Calculated properties

Task: estimate the transition-state theory on r2SCAN+rVV10 result for the reaction O-H* + Hf(NMe2)4 → O-Hf(NMe2)3* + HNMe2 (Hf(NMe2)4 = tetrakis(dimethylamido)hafnium) at a full inhibitor layer of acetic acid (bound by AcOH + OH* → C2H3O2* + H2O; 0.7 per nm²) on methylated amorphous SiO2 (a model of SiOCH), with 2.8 Si-CH3 and 1.4 OH per nm² (1.45 nm² cell, gas at 10 Pa) (remark: not checked against measurements; from a constrained structure, not a true saddle; one patch of a glass that a learned potential made; the slab may have a lower form; the top may be a constrained point on the way into the layer; with estimated vibrations).
Answer: activation energy for reaction out of the adsorbed state from the Arrhenius equation at 250 °C 0.58 eV, log10 of the frequency factor for reaction of the adsorbed molecule in s⁻¹ at 250 °C 9.9, log10 k_fwd (k_fwd in s⁻¹, adsorbed reactant) at 250 °C 4.3, log10(k_rev/s⁻¹) at 250 °C -0.7 and lg of the reactive collision probability at the surface at 250 °C -8.2